DFT-r2SCAN predicts that HfMo₂N₃ (space group P6₃22) has a length of lattice vector a of 5.055 angstrom and a c of 5.738 angstrom. DFT-r2SCAN predicts that N substituting for O (site 2 of 4) in IrBi3O7 (space group Cmcm) (1 in 28) has a length of lattice vector a of 7.644 angstrom, a b-axis length of 10.84 angstrom, a c of 7.462 angstrom, a ⟨dNN⟩ (dopant site, 2-fold coordination) of 1.788 angstrom and a per-atom volume change ΔV/V0 of 0.470 %. DFT-r2SCAN gives Sn-site Sb (SbSn) in Na₂ZnSn₂S₆ (space group Fdd2) (1 of 8 replaced) a length of lattice vector a of 13.18 angstrom, a b-axis length of 23.55 angstrom, a c of 7.294 angstrom and a per-atom volume change ΔV/V0 of -0.193 %. DFT-r2SCAN gives Mg3Sc3Rh2 (space group P-62m) a length of lattice vector a of 7.528 angstrom and a c of 3.226 angstrom.